Simulation summary

| formula | case | method | remark | result |
|---|---|---|---|---|
| amorphous Ga-Zn mixed oxide with a molar Ga-to-Zn ratio of 2:1 | O atom (bonded to 2 Ga and 1 Zn at 1.87 to 1.93 Å), non-defective cell, melt-quench realization 1 | DFT-r2SCAN | such values missed their lab check; a learned potential made the glass | ¹⁷O NMR quadrupolar coupling parameter C_Q 5.17 MHz; ηQ 0.40 |
| amorphous In-Ga-Zn-O (In:Ga:Zn = 1:3:2) | O atom (bonded to 2 Ga and 1 Zn; 2.83 Å from the defect) at interstitial H (charge -1; as H on metal; nearest metals Ga at 1.6 Å, Zn at 1.8 Å, Ga at 3.0 Å, Ga at 3.3 Å and Zn at 3.4 Å) | HSE06 on r²SCAN geometries | such values missed their lab check; a learned potential made the glass; usually not the lowest form at this charge | ¹⁷O NMR quadrupolar coupling parameter C_Q 6.15 MHz |
| amorphous In2O3 | O atom (bonded to 4 In; 2.75 Å from the defect) at interstitial H (charge -1; as H on metal; nearest metals In at 1.8 Å, In at 2.3 Å, In at 2.5 Å, In at 2.5 Å and In at 3.2 Å) | LAK on r²SCAN geometries | such values missed their lab check; a learned potential made the glass; usually not the lowest form at this charge | ¹⁷O NMR quadrupolar coupling parameter C_Q 4.48 MHz |
| amorphous In-Zn mixed oxide with a molar In-to-Zn ratio of 5:1 | O atom (bonded to 2 In and 2 Zn; to 3 In and 1 Zn without the defect; 3.31 Å from the defect) at an O vacancy holding one H (charge +1; as H on metal; the missing O was bonded to 4 In and 1 Zn; nearest metals Zn at 1.9 Å, In at 2.4 Å, In at 2.6 Å, In at 2.8 Å and In at 2.8 Å) | DFT-r2SCAN | such values missed their lab check; a learned potential made the glass | ¹⁷O NMR quadrupolar coupling parameter C_Q -2.05 MHz; ηQ 0.68 |
| amorphous In-Ga-Zn-O (In:Ga:Zn = 2:1:1) | O atom (bonded to 4 In; 2.41 Å from the defect) at an O vacancy holding two H (charge +2; as one H on metal and a hydroxyl; the missing O was bonded to 3 In; nearest metals In at 1.9 Å, In at 2.1 Å, In at 2.3 Å, In at 3.1 Å and Ga at 3.3 Å) | LAK on r²SCAN geometries | such values missed their lab check; a learned potential made the glass | ¹⁷O NMR quadrupolar coupling parameter C_Q -1.55 MHz |
| amorphous In-Zn mixed oxide with a molar In-to-Zn ratio of 1:1 | O atom (bonded to 2 In and 1 Zn at 1.98 to 2.09 Å), non-defective cell, melt-quench realization 2 | r²SCAN with semicore states | such values missed their lab check; a learned potential made the glass | ¹⁷O NMR quadrupolar coupling parameter C_Q 5.26 MHz |
| amorphous In-Ga-Zn-O (In:Ga:Zn = 4:1:1) | O atom (bonded to 2 In and 1 Ga at 1.82 to 2.08 Å), non-defective cell, melt-quench realization 2 | DFT-r2SCAN | such values missed their lab check; a learned potential made the glass | ¹⁷O NMR quadrupolar coupling parameter C_Q 3.84 MHz; ηQ 0.42 |
| amorphous InGaZnO4 of low density (5.53 g/cm³) | O atom (bonded to 1 In and 2 Ga at 1.84 to 2.23 Å), defect-free, quenched sample 1 | DFT-r2SCAN | such values missed their lab check; a learned potential made the glass | ¹⁷O NMR quadrupolar coupling parameter C_Q 5.12 MHz; ηQ 0.73 |